the gas-phase dissociative electron attachment e⁻ + GaMeBr2 → GaMeBr + Br⁻ was studied in B2GP-PLYP-D3(BJ)//ωB97X-D3(BJ) (remark: not checked against measurements), where its thermodynamic threshold energy at 0 K equals 0.55 eV.
the gas-phase reaction Cu(acac)(vtms) → Cu(acac) + SiMe3(vinyl) (acac: acetylacetonato, vtms: vinyltrimethylsilane) was studied in r2SCAN-D4//PBE0-D3(BJ) (remark: this method missed its lab check), where its bond strength as the dissociation enthalpy at T = 298 K equals 209.2 kJ mol⁻¹.
Within PBEsol ΔSCF on r2SCAN+rVV10 geometries, a C atom (in CH3; bonded to 3 H, and to Si of the surface) of reacted GaMe3 (split into C2H6Ga (on Si) and CH3 (on Si)) on H–Si(100)(2×1) with one Si–H bond per dimer atom (θ = 0.85 nm⁻²) (remark: not checked against measurements; other products may be lower) is found to have a C 1s XPS chemical shift vs. gas-phase Ga(CH3)3 (C bonded to 3 H and Ga) of -0.61 eV.
Within r2SCAN+rVV10, a surface Mg atom (bonded to 5 O, and to N of the adsorbate; 0.2 Å above the adsorbate-free surface's top heavy atom; one of 3 alike) beside intact adsorbed ZrCp(NMe2)3 on bare MgO(100) (coverage 0.71 per nm²) (remark: a bond of the surface opens) is found to have a min. Mg-O bond distance of 2.09 Å, a d_max(Mg–O) of 2.30 Å and a Mg–N bond length to the adsorbate of 2.35 Å.
An O atom (bonded to 3 Ga; 2.45 Å from the defect) at an O vacancy (charge +2; the missing O was bonded to 3 Ga and 1 Zn; nearest metals Ga at 2.1 Å, Zn at 2.3 Å, Ga at 2.4 Å, Ga at 2.4 Å and Ga at 3.1 Å) in amorphous InGaZnO4 of low density (5.53 g/cm³) was studied in r²SCAN (remark: such values missed their lab check; a learned potential made the glass), where its ¹⁷O QCC (C_Q) equals 5.68 MHz and its electric field gradient asymmetry parameter equals 0.56.
Within scalar-relativistic r2SCAN, a pair of neutral V and Zr atoms in vacuum (lowest-energy state found, classical scattering from the repulsive branch, as a function of c.m. collision energy) (remark: not checked against measurements) is found to have a transport cross-section σtr at E = 100 eV of 3.72 Å², a transport cross-section σtr at E = 300 eV of 2.39 Å², a transport cross-section σtr at E = 1000 eV of 1.32 Å² and a transport cross-section σtr at E = 3000 eV of 0.660 Å².
P42/nmc-phase Hf0.5Zr0.5O2 whose cation sites are 12.5% Gd and whose O sites are 3.12% vacant, the vacancies compensating the dopant (epitaxially strained to the (111) plane of the polar phase at -2% biaxial strain, in its own lowest-energy orientation, single Hf14Zr14Gd4O62 SQS) was studied in r2SCAN+rVV10 (remark: not checked against measurements; the tetragonal cell is distorted, and is tetragonal only on average; nearer to cubic than to tetragonal; 4f levels left out), where its calculated energy band gap (counting any defect levels) equals 4.47 eV.
gaseous GeH3Br (name: bromogermane) was studied in binary-encounter-Bethe (BEB) theory on Hartree-Fock orbitals with an ωB97M-V threshold (remark: not checked against measurements), where its total electron-impact ionization cross section Q_ion(100 eV) equals 8.09 Å², its total electron-impact ionization cross section Q_ion(200 eV) equals 5.96 Å², its total electron-impact ionization cross section Q_ion(500 eV) equals 3.29 Å² and its total electron-impact ionization cross section Q_ion(1000 eV) equals 1.94 Å².
An O atom (bonded to 3 In and 1 Ga; 2.94 Å from the defect) at interstitial H (charge +1; as a hydroxyl; nearest metals Ga at 2.3 Å, Ga at 2.5 Å, Ga at 2.5 Å, In at 2.6 Å and Zn at 3.0 Å) in a-In–Ga–Zn–O with cation ratio In:Ga:Zn = 2:2:1 was studied in r²SCAN (remark: not checked against measurements; a learned potential made the glass; without the cell's charged background, about 0.2 eV higher per unit of positive charge; with the core hole its sign may differ), where its O 1s binding energy shift in the initial-state approximation, relative to the O mean in the pristine film equals 0.09 eV and its initial-state O 1s core-level binding energy shift relative to the same atom in the defect-free structure equals 0.16 eV.
Within transition-state theory on ωB97M-V//r2SCAN+rVV10, the reaction [C4H7O2]* + HfCp(NMe2)3 → NMe2* + [C4H7O2]Hf(C5H5)(NMe2)2 (HfCp(NMe2)3 = (cyclopentadienyl)tris(dimethylamido)hafnium) at a full inhibitor layer of butanoic acid (bound by nPrCOOH + OH* → C4H7O2* + H2O; 3.4 per nm²), less one molecule per cell, on OH-terminated amorphous SiO2 (4.1 OH nm⁻²) (1.45 nm² surface unit cell, gas-phase pressure of 10 Pa) (remark: not checked against measurements; a higher saddle may lie on the way; an unconfirmed saddle; one patch of a glass that a learned potential made; the by-product is still bonded; the separated products may be too high; the slab has a lower form; with estimated vibrations) is found to have a log10 of the net turnover frequency in s⁻¹ at 150 °C, neglecting competing reactions of -10.5, a log10 of the net turnover frequency in s⁻¹ at 250 °C, neglecting competing reactions of -9.4 and a log10 of the net turnover frequency in s⁻¹ at 350 °C, neglecting competing reactions of -8.7.
Within ωB97M-V//ωB97X-D3(BJ), the gas-phase dissociation TaO2(OH)⁺ → TaO2⁺ + OH (remark: not checked against measurements) is found to have an energy of dissociation at 0 K of 3.68 eV.
interstitial H near the orthorhombic Hf0.5Zr0.5O2(100)/amorphous SiO2 interface (distance to interface 2 = 1.4 Å, in a-SiO2, CN(O) = 1 at q = +1, CN(Hf) = 1 and CN(Zr) = 1 at q = -1) was studied in HSE (remark: one site in one model; its depth differs with its charge; this method missed its lab check; includes rebonding), where its ΔQ between the relaxed geometries of charge states +1 and -1 equals 8.1 amu^½ Å.
Within ωB97X-D3(BJ), gaseous SiF(NMe2) (name: (dimethylamido)fluorosilicon) is found to have a Si–F interatomic distance of 1.631 Å, a Si–N interatomic distance of 1.704 Å and a bond angle ∠(F–Si–N) of 100 deg.
A Sn dopant on a Hf site in baddeleyite-type HfO2 (charge -1, spin 1/2, about C1 symmetry, nucleus: O with 3 Hf at 2.09 to 2.21 Å and 1 Sn at 2.36 Å, 2.36 Å from the atom with the most spin) was studied in r2SCAN on HSE06 geometries (remark: this charge is never the stable one), where its ¹⁷O quadrupole coupling constant equals -1.43 MHz and its spin density integrated over the atom's Voronoi cell equals 0.054 electrons.
A surface O atom (bonded to 3 Mo, and to Hf of the adsorbate; 0.1 Å above the adsorbate-free surface's top heavy atom; one of 2 alike) beside intact adsorbed Hf(OMe)4 on Mo(110), with half a layer of O in threefold hollows (2×1) (coverage 0.89 per nm²) was studied in r2SCAN+rVV10, where its min. O-Mo bond distance equals 2.04 Å, its d_max(O–Mo) equals 2.17 Å and its O–Hf bond length to the adsorbate equals 2.23 Å.
the reaction SiCl2N(C(CH3)(NCH3))(CH3)* → Me-amd* + SiCl2* on Si-terminated CoSi2(111) (Me-amd: N,N'-dimethylacetamidinate) was studied in r2SCAN+rVV10//rev-vdW-DF2 (remark: the same calculation in rev-vdW-DF2 missed its lab check), where its reaction barrier measured from the adsorbed reactant equals 0.70 eV.
one zinc atom incorporated on the iridium sublattice of IrSi at 3.5 Å below the silicon-terminated (011) face (lattice parameters b < a < c) was studied in r2SCAN+rVV10 on rescaled rev-vdW-DF2 geometries (remark: the same calculation in rev-vdW-DF2 missed its lab check on pure metals; a whole plane shifted sideways, so it may depend on the slab's size), where its ΔE_sub (Zn from Zn(s), Ir to Ir(s)) equals 0.93 eV.
Tricarbonyl(trimethylenemethane)ruthenium adsorbed on Cu2O(100) with a bridging OH density of 5.6 nm⁻², as a model of the native oxide on Cu (1.43 nm² supercell) was studied in r2SCAN+rVV10, where its change in the surface-normal dipole moment per cell on adsorption, positive if its positive end is on the vacuum side equals 0.12 e Å, its zero-point vibrational energy correction to E_ads equals 0.01 eV and its entropy change upon adsorption within the harmonic approximation, T = 250 °C, p = 1 bar equals -172 J/(mol K).
An N atom (bonded to 3 Si at 1.75 to 1.83 Å; 5.5 Å into the amorphous Si3N4 from the interface) in a stack of Si3N4 on (111)-oriented Si was studied in HSE (remark: one small model of the interface), where its nitrogen partial atomic charge (IAO scheme, ground state) equals -1.08 e.
the gas-phase dissociative ionization e⁻ + SiCl2(SH) → SiCl2⁺ + SH + 2 e⁻ was studied in CCSD(T)//ωB97X-D3(BJ) (remark: not checked against measurements), where its thermodynamic threshold energy at 0 K equals 11.58 eV.
The band of the antisymmetric deformation of SiH3 bonded to Si (4 modes per cell) at the reacting site after the step Si2H6(g) → SiH3* + SiH3* (at the two atoms of one dimer (bare Si and bare Si)) on otherwise hydrogen-passivated Si0.5Ge0.5(001)-2×1 surface (cell area 2.5 nm²) was studied in rev-vdW-DF2 (remark: the product may have lower forms), where its intensity-weighted ⟨ν̃_harm⟩ equals 904 cm^-1.
Within rev-vdW-DF2, SiClCH3(ads) → SiCH3(ads) + Cl(ads) on Si-terminated C54-phase TiSi2(111) (remark: not checked against measurements) is found to have a reaction energy E_rxn, non-interacting separate adsorbates of 0.11 eV.
the exchange reaction WF6(g) + AlH3(g) → WHF5(g) + AlH2F(g) was studied in PW6B95-D3(BJ)//ωB97X-D3(BJ) (remark: not checked against measurements), where its 298 K enthalpy of the transition structure for elementary step 1 of 2 on the singlet PES relative to infinitely separated reactants equals -2.1 kJ mol⁻¹.
an isolated pair of neutral F and K atoms (lowest electronic state found, relative to the separate atoms) was studied in scalar-relativistic ωB97M-V (remark: not checked against measurements), where its two-body interaction energy at 0.9 Å separation equals 50.36 eV, its two-body interaction energy at 1 Å separation equals 31.47 eV, its two-body interaction energy at 1.1 Å separation equals 20.23 eV, its two-body interaction energy at 1.2 Å separation equals 12.85 eV, its two-body interaction energy at 1.3 Å separation equals 7.465 eV and its two-body interaction energy at 1.4 Å separation equals 3.395 eV.